With LAK on r2SCAN geometries, we obtain for an O atom (bonded to 1 In, 2 Ga and 1 Zn; 2.75 Å from the defect) at an O vacancy holding one H (charge -1; as H on metal; the missing O was bonded to 1 In, 1 Ga and 1 Zn; nearest metals In at 1.5 Å, Ga at 1.6 Å, Ga at 2.6 Å, Ga at 3.5 Å and Ga at 3.6 Å) in a-InGaZnO4 (remark: such values missed their lab check; a learned potential made the glass; the structure isn't a minimum in HSE06; metals trap two of the electrons, and in HSE06 such forms are almost never as stable as charge +1) a C_Q(¹⁷O) of 2.48 MHz.